{"compound": "gaseous RhClBr2", "system": "name: dibromochlororhodium", "method": "binary-encounter-Bethe (BEB) theory on Hartree-Fock orbitals with an ωB97M-V threshold", "remark": "not checked against measurements; Hartree-Fock's electronic state may differ from DFT's; a ground state's spin is unsure", "maximum total electron-impact ionization cross section [Å²]": 15.1, "electron energy E_max at peak ionization cross section [eV]": 70}
{"compound": "isolated system of one neutral magnesium atom and one neutral lanthanum atom", "system": "lowest state found, classical two-body scattering using the repulsive portion of V(R), COM collision energy", "method": "scalar-relativistic Hartree-Fock", "remark": "not checked against measurements", "elastic momentum-transfer cross section Qm at 100 eV [Å²]": 4.43, "elastic momentum-transfer cross section Qm at 300 eV [Å²]": 2.39, "elastic momentum-transfer cross section Qm at 1000 eV [Å²]": 1.19, "elastic momentum-transfer cross section Qm at 3000 eV [Å²]": 0.559}
{"compound": "α-cristobalite SiO2(101) with 2.4 OSiMe3 and 2.4 OH per nm²", "system": "C atom (in C4F6; bonded to 2 F and C) of reacted hexafluorobutadiene (turned into C5H3F6 (with CH3 from the slab, on Si)), coverage 0.61 per nm²", "method": "PBEsol ΔSCF on r2SCAN+rVV10 geometries", "remark": "its lab check passed, but had no case like this; one of several forms of this termination; other products may be lower", "EB(C 1s) (adsorbate-free surface E_vac = 0, calibrated to one experimental line) [eV]": 294.30}
{"compound": "amorphous Si30B8O72 (borosilicate glass, 4 B : 15 Si)", "system": "reaction Si-O + HF → Si-F + H-O of one molecule with one Si-O bond, final state, one representative site with initial d(Si–O) = 1.63 Å and ∠Si–O–Si = 124°, attacked Si neighbors 4 O, leaving O neighbors 2 Si", "method": "r2SCAN+rVV10", "remark": "the glass is a bond-switching model", "atoms-in-molecules (AIM) charge on the Si undergoing attack [e]": 3.27, "Bader charge on the leaving O atom [e]": -1.44, "Bader charge on the F atom of the molecule [e]": -0.86, "Bader effective charge of the H atom that undergoes transfer [e]": 0.65}
{"compound": "wurtzite-structure GaN with 37.5% of its cation sites occupied by Sc", "system": "fully relaxed, single Ga30Sc18N48 SQS, single domain", "method": "LDA", "remark": "not checked against measurements", "piezoelectric tensor component e33 [C/m²]": 1.94, "piezoelectric tensor component e31 [C/m²]": -0.59, "piezoelectric tensor component e15 [C/m²]": -0.27, "e31,eff of a substrate-clamped thin film [C/m²]": -1.81}
{"compound": "InGaZnO4", "space_group": "P2/m", "system": "Sn on Ga's site next to Zn on Ga's site, Ga and Zn ordered in rows, charge 0", "method": "r²SCAN", "Bader charge of one O atom 1.3 Å from the defect center [e]": -1.29, "Bader charge of one O atom 1.5 Å from the defect center [e]": -1.29, "Bader charge of one Zn atom 1.6 Å from the defect center [e]": 1.33, "average net Bader charge of 2 oxygen atoms at a distance of 2.7 Å from the defect centre [e]": -1.29, "average net Bader charge of 2 oxygen atoms at a distance of 2.8 Å from the defect centre [e]": -1.30, "average net Bader charge of 4 zinc atoms at a distance of 2.9 Å from the defect centre [e]": 1.33}
{"compound": "amorphous In-Ga-Zn oxide (In:Ga:Zn = 3:1:1)", "system": "Ga atom (bonded to 6 O; to 4 O without the defect; 2.32 Å from the defect) at interstitial H (charge -1; as a hydroxyl; nearest metals Ga at 2.3 Å, In at 2.5 Å, In at 2.5 Å, In at 2.8 Å and Ga at 2.9 Å)", "method": "r²SCAN", "remark": "such values missed their lab check; a learned potential made the glass; it may ionize in a larger cell; metals trap two of the electrons, and in HSE06 such forms are almost never as stable as charge +1; includes a lasting rearrangement of the glass", "C_Q(⁷¹Ga) [MHz]": -11.6, "quadrupolar asymmetry": 0.28}
{"compound": "alpha-GeTe", "space_group": "R3m", "system": "Co on Ge's site, with the pure elements as reservoirs", "method": "rev-vdW-DF2 with HSE06 band edges", "remark": "not checked against measurements", "formation energy with the Fermi level at midgap [eV]": 0.80, "thermodynamically stable charge state at EF = E_VBM + Eg/2 [e]": -3}
{"compound": "sphalerite zinc telluride", "experimental value": "a = 6.1 Å (bulk)", "method": "GGA-PBEsol", "length of lattice vector a [Å]": 6.071}
{"compound": "bare Co(0001) surface", "system": "reaction Ru(EtCp)2 → C14H17Ru* + H* (by C-H scission; Ru(EtCp)2 = bis(ethylcyclopentadienyl)ruthenium) at a full inhibitor layer of acetic acid (bound by AcOH → C2H3O2* + ½ H2; 6.8 per nm²), cell footprint 1.47 nm²", "method": "r2SCAN+rVV10", "remark": "an unconfirmed saddle; the inhibitors move aside, over an unknown barrier", "qB(reacting C, TS) from Bader charge analysis [e]": -0.20, "qB(reacting H, TS) from Bader charge analysis [e]": -0.20}
{"compound": "the gas-phase dissociation PbH4 → PbH3 + H", "method": "CCSD(T)//ωB97X-D3(BJ)", "remark": "not checked against measurements", "energy required to break the bond at T = 0 K [eV]": 2.84}
{"compound": "zinc-blende ZnSe", "system": "substitutional B impurity at the Zn site, q = +1", "method": "PBEsol (partly with r2SCAN force constants) + T-matrix", "remark": "not checked against measurements; the defect's scattering is probably a little low; a weak resonance can come from the cell's size", "ν_res for phonon scattering [THz]": 3.0}
{"compound": "alpha-alumina", "space_group": "R-3c, #167", "system": "O_i center, charge +2, spin 1, about C1 symmetry, nucleus: O with 1 O at 1.33 Å and 3 Al at 1.88 to 2.18 Å, 1.33 Å from the atom with the most spin", "method": "DD-PBE0 on HSE06 geometries", "remark": "a lower, rearranged state exists; the ground state is unsure", "isotropic hyperfine parameter a for ¹⁷O [MHz]": -15.2, "¹⁷O anisotropic hfi parameter (A∥ − a)/2 [MHz]": -21.7, "¹⁷O quadrupolar coupling constant CQ [MHz]": -15.5, "atomic spin population (Voronoi partitioning) [electrons]": 0.248}
{"compound": "reaction GaOBr(g) → GaBr(g) + O(g)", "method": "PBE0-D3(BJ)//ωB97X-D3(BJ)", "remark": "not checked against measurements", "energy required to break the bond at T = 0 K [eV]": 2.98}
{"compound": "the reaction CHOH* → CH* + OH* on Ni/Si-terminated NiSi(010) (axes b < a < c)", "method": "rev-vdW-DF2", "TS C···O distance (bond cleavage) [Å]": 1.90, "imaginary frequency of the transition state (magnitude, rigid slab) [cm⁻¹]": 307, "net Bader charge on the adsorbate in the activated complex [e]": -1.34, "zero-point energy correction to the forward activation energy [eV]": -0.08}
{"compound": "clean TiN(100)", "system": "Si atom (in H9NSi3; bonded to 2 H and N, and to N of the surface) of reacted trisilylamine (rearranged), surface coverage 0.86 nm⁻²", "method": "r2SCAN ΔSCF on r2SCAN+rVV10 geometries", "remark": "its lab check passed, but had no case like this; other products may be lower", "BE(Si 2p3/2) relative to the Fermi edge with single-line experimental calibration [eV]": 101.90}